Within SOGGA, Co2IrNiTi8 (I4/mmm) is found to have a net spin moment of 0.04 Bohr magnetons per atom.
The (100) surface of Co2Ni8Zn (C2/m) (6.1 Å film) was studied in DFT (r2SCAN), where its net spin moment equals 0.86 Bohr magnetons per atom.
A (0001)-oriented surface of Al4MnPt2 (R-3m) (13.5 Å film) was studied in BEEF-vdW, where its net spin moment equals 0.31 Bohr magnetons per atom.
CsUAuTe3 (Cmcm) was studied in DFT (r2SCAN), where its net spin moment equals 0.33 Bohr magnetons per atom.
Fe2V3 (P4/mmm) was studied in DFT (r2SCAN) (remark: doubtful), where its net spin moment equals 0.29 Bohr magnetons per atom.
HfTi2VO8 (Immm) was studied in DFT-PBEsol, where its net spin moment equals 0.08 Bohr magnetons per atom.
Mn5FePt2Ni8 (P-1) was studied in DFT-PBEsol, where its net spin moment equals 1.42 Bohr magnetons per atom.
Within hybrid DFT (HSE06), the (11-20) surface of RbEuS2 (R-3m) (4.1 Å film) is found to have a net spin moment of 1.50 Bohr magnetons per atom.
CrIr5 (Cmmm) was studied in hybrid DFT (HSE06), where its net spin moment equals 0.16 Bohr magnetons per atom.
Pt2NiCu5 (R3m) was studied in optB88-vdW, where its net spin moment equals 0.07 Bohr magnetons per atom.
A (10-10)-oriented surface of Br6CrLiRb2 (P-3m1) (6.3 Å film) was studied in HISS, where its net spin moment equals 0.30 Bohr magnetons per atom.
Within DFT (r2SCAN), a (110)-oriented surface of CoGeMnTi (F-43m) (6.1 Å film) (remark: doubtful) is found to have a net spin moment of 0.84 Bohr magnetons per atom.
Within r²SCAN+rVV10, CrMoRu6Al4 (Amm2) is found to have a net spin moment of 0.16 Bohr magnetons per atom.
A (110)-oriented surface of Al5FeMn4 (P4/mmm) (7.9 Å film) was studied in DFT (r2SCAN), where its net spin moment equals 1.40 Bohr magnetons per atom.
A 2D slab of CoMnTe2 (P-4m2) (2 layers) was studied in DFT (LDA) (remark: doubtful), where its net spin moment equals 0.48 Bohr magnetons per atom.
Within DFT-PBEsol, a (010)-oriented surface of BaF4Mn (Cmc21) (7.5 Å film) (remark: not the ground state) is found to have a net spin moment of 0.83 Bohr magnetons per atom.
Within WC, CoMn3Se4 (P-43m) (remark: not the ground state) is found to have a net spin moment of 1.48 Bohr magnetons per atom.
Within DFT (r2SCAN), the (110) surface of MnNiSn (F-43m) (8.2 Å film) is found to have a net spin moment of 1.40 Bohr magnetons per atom.
Hf3V (Fm-3m) was studied in MS2, where its net spin moment equals 0.38 Bohr magnetons per atom.
A thin (110)-oriented layer of AsSn3Te2 (about 12 Å thick (on the ordered crystal's own axes), with Ti for the outermost Sn) was studied in DFT (r2SCAN), where its net spin moment equals 0.23 Bohr magnetons per atom.
Fe8NiPdPt4 (Amm2) was studied in DFT (r2SCAN), where its net spin moment equals 1.74 Bohr magnetons per atom.
Within DFT (r2SCAN), NiO4Sb (I41md) is found to have a net spin moment of 0.17 Bohr magnetons per atom.
MnFe5Co2 (Cmm2) was studied in hybrid DFT (HSE06), where its net spin moment equals 2.65 Bohr magnetons per atom.
The (001) surface of Tl2ReCl2Br4 (C2/m) (11.8 Å film) was studied in hybrid DFT (HSE06) (remark: not the ground state), where its net spin moment equals 0.33 Bohr magnetons per atom.